First-principles data

Formula & Space group & Method & Largest longitudinal component of the piezoelectric stress tensor in any direction [C m⁻²] & Maximum longitudinal piezoelectric coefficient d_33* [pC/N] & Largest shear piezoelectric modulus d [pC/N] & Hydrostatic d coefficient magnitude [pC/N] & Effective g_33 along the optimum direction [mV m/N] & (k_t²)_max [%] \\
\hline
YZrO3 & #5 & r2SCAN meta-GGA & 0.72 & 4.1 & 9.1 & 1.5 & 17.7 & 0.9 \\